First-principles data

Calculations on ordered Ga₀.₅Al₀.₅N (P4/mmm) (+0.8% (001) biaxial strain) with GGA-PBEsol yield an energy difference ΔE with respect to the unstrained lattice of 1.369 meV/atom and a direction-averaged in-plane stress σip (positive for tension) of 3.166 GPa.
With DFT-LDA, we obtain for zinc-blende GaSb (F-43m) (+0.75% uniaxial strain along [110]) an energy difference ΔE with respect to the unstrained lattice of 0.427 meV/atom and a tension-positive uniaxial stress of 0.648 GPa.
Calculations on h-BN (P63/mmc) (-4.5% biaxial strain in the (0001) plane, other dimensions held) with r2SCAN+rVV10 yield an energy difference ΔE with respect to the unstrained lattice of 143.4 meV/atom and a direction-averaged in-plane stress σip (positive for tension) of -63.46 GPa.
Calculations on trigonal Te (P3121) (-1% biaxial strain in the (0001) plane) with PBE+D3+SOC yield an energy difference ΔE with respect to the unstrained lattice of 1.090 meV/atom and a direction-averaged in-plane stress σip (positive for tension) of -0.508 GPa.
With PET-OMat-S (machine-learned potential), we obtain for La₂Co₃ (Cmce) (-2% (001) biaxial strain) an energy difference ΔE with respect to the unstrained lattice of 3.086 meV/atom and a direction-averaged in-plane stress σip (positive for tension) of -1.400 GPa.
Calculations on WTiO₄ (Pmn2₁) ([010]–[001] shear strain: +3.6%) with GGA-PBE yield an energy difference ΔE with respect to the unstrained lattice of 9.957 meV/atom and a tangential stress of 7.919 GPa.
Calculations on Ga2Al3P2As3 (Cm) (+3.6% biaxial strain in the (001) plane, other dimensions held) with GGA-PBE yield an energy difference ΔE with respect to the unstrained lattice of 27.30 meV/atom and a direction-averaged in-plane stress σip (positive for tension) of 5.079 GPa.
With GGA-PBE, we obtain for a two-dimensional crystal of WSSe (under an in-plane biaxial strain of -1.5%) (remark: doubtful: it includes the strain energy of another functional's geometry) an energy difference ΔE with respect to the unstrained lattice of 20.23 meV/atom.
With GFN1-xTB (tight binding), we obtain for ordered W₀.₂₅Mo₀.₇₅S₂ (Pmm2) (+2% (010) biaxial strain) (remark: doubtful: it relaxed to a cell whose proportions differ from the given one's by over 8%) an energy difference ΔE with respect to the unstrained lattice of 8.447 meV/atom and a direction-averaged in-plane stress σip (positive for tension) of 3.732 GPa.
Calculations on ordered InGa₀.₅Al₀.₅O₃ (P6̄m2) ([0001]–[112̄0] shear strain: +3%) with PW91 yield an energy difference ΔE with respect to the unstrained lattice of 3.146 meV/atom and a tangential stress of 2.848 GPa.
Calculations on HfGeTi₂O₈ (P2) (-1.2% (001) biaxial strain) with GGA-PBEsol yield an energy difference ΔE with respect to the unstrained lattice of 3.297 meV/atom and a direction-averaged in-plane stress σip (positive for tension) of -3.570 GPa.
With GGA-PBEsol, we obtain for K3NbO8 (I-42m) (+1.2% biaxial strain in the (100) plane) an energy difference ΔE with respect to the unstrained lattice of 0.633 meV/atom and a direction-averaged in-plane stress σip (positive for tension) of 0.754 GPa.
Calculations on antifluorite Na₂S (Fm3̄m) (+1% biaxial strain in (001), no Poisson relaxation) with PET-OMat-S+D3(BJ) (machine-learned potential) yield an energy difference ΔE with respect to the unstrained lattice of 1.076 meV/atom and a direction-averaged in-plane stress σip (positive for tension) of 0.739 GPa.
With GGA-PBEsol, we obtain for a sheet of Sb2S3 (+1.5% biaxial strain in its plane) an energy difference ΔE with respect to the unstrained lattice of 1.398 meV/atom and an average in-plane stress σ2D (+ tensile, − compressive) of 0.511 N/m.
With BLYP, we obtain for wurtzite SiGe (P63mc) (+2.4% uniaxial strain along [11-20], other dimensions held) an energy difference ΔE with respect to the unstrained lattice of 5.507 meV/atom and a tension-positive uniaxial stress of 3.117 GPa.
With Stillinger-Weber (force field), we obtain for Zn3S2Se (P3m1) (+2.4% biaxial strain in the (0001) plane) an energy difference ΔE with respect to the unstrained lattice of 9.743 meV/atom and a direction-averaged in-plane stress σip (positive for tension) of 3.140 GPa.
With DFT-LDA, we obtain for Al₂NP (R3m) (-1.5% (0001) biaxial strain) an energy difference ΔE with respect to the unstrained lattice of 4.732 meV/atom and a direction-averaged in-plane stress σip (positive for tension) of -3.582 GPa.
With PET-MAD-S 1.6 (machine-learned potential), we obtain for ordered BaZr₀.₅Ti₀.₅O₃ (P4/mmm) (+3% biaxial strain in (100), no Poisson relaxation) an energy difference ΔE with respect to the unstrained lattice of 28.16 meV/atom and a direction-averaged in-plane stress σip (positive for tension) of 10.20 GPa.
With rev-vdW-DF2, we obtain for BiSb₃Se₃Te₃ (R3m) (-2.25% (001) biaxial strain) an energy difference ΔE with respect to the unstrained lattice of 7.960 meV/atom and a direction-averaged in-plane stress σip (positive for tension) of -1.839 GPa.
With GGA-PBEsol, we obtain for ordered Ga₀.₅Al₀.₅As₀.₅Sb₀.₅ (P3m1) (+1% (0001) biaxial strain) an energy difference ΔE with respect to the unstrained lattice of 2.093 meV/atom and a direction-averaged in-plane stress σip (positive for tension) of 1.359 GPa.
With SevenNet-l3i5 (machine-learned potential), we obtain for ordered Zr₀.₇₅Hf₀.₂₅O₂ (Pmm2) (+1.5% [100] uniaxial strain) an energy difference ΔE with respect to the unstrained lattice of 1.514 meV/atom and a tension-positive uniaxial stress of 2.760 GPa.
Calculations on Cs4RhCuC4 (P-3m1) (+4.5% biaxial strain in the (11-20) plane) with vdW-DF yield an energy difference ΔE with respect to the unstrained lattice of 37.72 meV/atom and a direction-averaged in-plane stress σip (positive for tension) of 3.994 GPa.
Calculations on ordered PbHf₀.₅Zr₀.₅O₃ (R3m) (+2.4% (112̄0) biaxial strain) with GGA-PBE yield an energy difference ΔE with respect to the unstrained lattice of 10.08 meV/atom and a direction-averaged in-plane stress σip (positive for tension) of 4.541 GPa.
With PET-OMat-S (machine-learned potential), we obtain for HfCoNiSi2 (I-4m2) (+3.6% biaxial strain in the (110) plane, other dimensions held) an energy difference ΔE with respect to the unstrained lattice of 42.05 meV/atom and a direction-averaged in-plane stress σip (positive for tension) of 12.62 GPa.
With PBE+D3(BJ), we obtain for γ-GaSe (R3m) (+2% (0001) biaxial strain) an energy difference ΔE with respect to the unstrained lattice of 6.021 meV/atom and a direction-averaged in-plane stress σip (positive for tension) of 2.028 GPa.
With MACE-MPA-0 (machine-learned potential), we obtain for Gd₂CuO₄ (I4/mmm) (-1% [110] uniaxial strain) an energy difference ΔE with respect to the unstrained lattice of 1.134 meV/atom and a tension-positive uniaxial stress of -2.795 GPa.
With DFT-LDA, we obtain for Cs₂SnBrClI₄ (I4mm) (-1.5% (001) biaxial strain) an energy difference ΔE with respect to the unstrained lattice of 1.958 meV/atom and a direction-averaged in-plane stress σip (positive for tension) of -0.621 GPa.
Calculations on BaTiSi3O9 (P-6c2) (+0.5% biaxial strain in the (10-10) plane) with PET-OMat-S (machine-learned potential) yield an energy difference ΔE with respect to the unstrained lattice of 0.448 meV/atom and a direction-averaged in-plane stress σip (positive for tension) of 1.038 GPa.
Calculations on TaMo (Cmmm) ([100]–[010] shear strain: +1.2%) with PET-MAD-S 1.6 (machine-learned potential) yield an energy difference ΔE with respect to the unstrained lattice of 0.342 meV/atom and a tangential stress of 0.592 GPa.
With GGA-PBEsol, we obtain for CaCO₃ (Pnma) (+1.6% (001) biaxial strain) an energy difference ΔE with respect to the unstrained lattice of 1.584 meV/atom and a direction-averaged in-plane stress σip (positive for tension) of 1.344 GPa.
With SevenNet-0 (machine-learned potential), we obtain for PtNi₃ (C2/m) (+2% [010] uniaxial strain) an energy difference ΔE with respect to the unstrained lattice of 3.033 meV/atom and a tension-positive uniaxial stress of 3.652 GPa.
Calculations on PdNi (R3̄m) (+1.5% (0001) biaxial strain) with SevenNet-0 (machine-learned potential) yield an energy difference ΔE with respect to the unstrained lattice of 4.667 meV/atom and a direction-averaged in-plane stress σip (positive for tension) of 3.563 GPa.